[transition-state theory on r2SCAN+rVV10 (no better than guessing on published processes)] bare Ru(0001) versus amorphous Al2O3 with 7.2 OH per nm², initial uptake of tricarbonyl(trimethylenemethane)ruthenium after the inhibitor butylphosphonic acid (100 Pa; a full layer wherever it stays), precursor at 10 Pa (remark: this method missed its lab check on sticking probabilities; first steps on ideal surfaces, not a film's selectivity; one patch of a glass that a learned potential made; the slab has a lower form; this approach missed its lab check on selectivity; uptake on Ru(0001) is rough): log10 of the uptake rate on Ru(0001) over that on Al2O3 (150 °C) = -29.9